DFT results

O vacancy with added 2 H near the interface of orthorhombic Hf0.5Zr0.5O2(100) on amorphous SiO2, 0.3 Å beyond interface 1, inside orthorhombic Hf0.5Zr0.5O2 / TASK (remark: one site in one model; a metastable level in HSE06; the same calculation in HSE06 missed its lab check) / Fermi energy, from the orthorhombic Hf0.5Zr0.5O2 VBM, at which charge states 0 and -1 are equally stable 4.59 eV / Fermi energy, from the orthorhombic Hf0.5Zr0.5O2 VBM, at which charge states -1 and -2 are equally stable 4.17 eV